Simulation summary

With optB86b-vdW, we obtain for VGeSe<sub>4</sub> in P-3m1, No. 164 (superlattice period 2 + 2) a magnetization M of 0.2 μ_B/atom. Calculations on a sheet of FeBr2 (two layers, turned 180°, Br over a deeper Br) with rev-vdW-DF2 yield a magnetization M of 1.3 μ_B/atom. With LDA (VWN), we obtain for Eu<sub>2</sub>SeTe in P4/mmm, No. 123 a magnetization M of 3.5 μ_B/atom. Calculations on Ni in Fm-3m, No. 225 with DFT (PBEsol) yield a magnetization M of 0.6 μ_B/atom. When it is measured, the saturation moment per atom is 0.62 μB (ground state). With HSE06 hybrid DFT, we obtain for a free-standing 2D crystal of CrPCl (parallel bilayer, P-on-Cl stacking) a magnetization M of 0.7 μ_B/atom. With DFT (PBEsol), we obtain for CoZnOSe in P3m1 a magnetization M of 0.7 μ_B/atom. Calculations on a free-standing 2D crystal of VS<sub>2</sub> with DFT (PBEsol) yield a magnetization M of 0.3 μ_B/atom. Calculations on CoPt<sub>2</sub>Ni in Pmmm, No. 47 with AM05 yield a magnetization M of 0.8 μ_B/atom.